First-principles data

Calculations on triclinic As4SO7 [#2] (P = 6 GPa) with SevenNet-0+D3(BJ) (machine-learned potential) yield a mean atomic volume of 12.8 Å^3/atom.
With PET-OMat-S (machine-learned potential), we obtain for V2PdCu [P4/mmm] (+1.5% shear strain between [001] and [110]) a total energy per atom referenced to zero strain of 0.982 meV/atom and a τ of 1.581 GPa.
Calculations on trigonal Mn5Pd [#164] (keeping the Co5Pd lattice) with N12 (remark: doubtful) yield a magnetization M of 0.15 Bohr magnetons per atom.
Calculations on monoclinic C6F4Br2 [#14] with r²SCAN+D3(BJ)-ATM yield a mean atomic volume of 16.1 Å^3/atom.
With PBEsol, we obtain for Cd3ZnS3Te [P3m1] (at 1 GPa) a mean atomic volume of 25.1 Å^3/atom.
With r2SCAN, we obtain for monoclinic Ag2ZnSnS3Te [#8] (ordering with Cm symmetry, 100% of pairs unlike) a lattice parameter a of 8.161 Å, a length of lattice vector b of 7.839 Å, a length of lattice vector c of 7.425 Å, a ρ of 5.216 g/cm^3 and a nearest-neighbor distance averaged over all atoms of 2.448 Å.
Calculations on orthorhombic YNiGe2 [#63] ((010) plane strained biaxially by +2%) with PBEsol yield a density of states within about 0.2 eV of the Fermi energy of 0.394 states/eV per atom, a total energy per atom referenced to zero strain of 4.562 meV/atom and a mean in-plane stress σ_∥ (positive = tensile) of 2.280 GPa.
With PBEsol, we obtain for tetragonal Ir2PtNi [#123] (remark: without LO-TO splitting) a top zone-centre optical mode of 263 1/cm.
Calculations on orthorhombic CaNiF5 [#71] with HSE06 yield a maximum local spin moment of 0.833 μB.
Calculations on cubic double perovskite Sr2AlTaO6 (under uniaxial strain of +2% in the [110] direction, other dimensions fixed) with HSE06 yield a calculated minimum direct energy gap of 4.698 eV and a median energy of optical excitations of 10.46 eV.
Calculations on tetragonal NiAl4 [#87] ((001) plane strained biaxially by +2.4%) with r2SCAN yield a mean atomic volume of 14.6 Å^3/atom.
Calculations on rhombohedral Au2Zn3Ga3 [#155] with PET-OMAD-S (machine-learned potential) yield a softest optical mode frequency at q = 0 (negative if unstable) of 56.53 1/cm.
With PBEsol, we obtain for Ga3AsTe3 [R3m] (at 1.5 GPa) a relative change in volume ΔV/V_0 of -5.526 %.
With mBJ, we obtain for cubic KYHfTiO6 [#216] (P = 2 GPa) a conduction-band effective mass of 0.64 mₑ.
Calculations on monoclinic In4HgS3 [#13] with MGGAC yield a density of states within about 0.4 eV of the Fermi energy of 0.267 states/eV per atom.
With optPBE-vdW, we obtain for La3YSc2O6 [C2/m] (+1% uniaxial strain along [001], other dimensions held) a calculated band gap of 0.00 eV.